{"compound": "MgCd2BeS4", "space_group": "I-4", "system": "Cl on S's site", "method": "the study of a defect in HSE06 (with r²SCAN+rVV10's lattice and size correction)", "Cl's donor level below the conduction-band bottom, by HSE06 [eV]": 0.19, "defect's acceptor level by HSE06, above the valence-band top [eV]": 3.17, "defect's deepest level by HSE06, from the nearer band edge [eV]": 0.19}
{"compound": "ordered Mg₀.₅Cd₀.₅S", "space_group": "Pna2₁", "system": "point defect Cl_S", "method": "a hydrogen-like model (on r²SCAN's band mass)", "remark": "a hydrogen-like estimate", "Cl's donor level below the conduction-band bottom, by HSE06 [eV]": 0.06, "defect's deepest level by HSE06, from the nearer band edge [eV]": 0.06}
{"compound": "ordered Mg₀.₈Cd₀.₂S", "space_group": "C2/m", "system": "point defect Cl_S", "method": "a hydrogen-like model (on r²SCAN+rVV10's band mass)", "remark": "a hydrogen-like estimate", "Cl's donor level below the conduction-band bottom, by HSE06 [eV]": 0.02, "defect's deepest level by HSE06, from the nearer band edge [eV]": 0.02}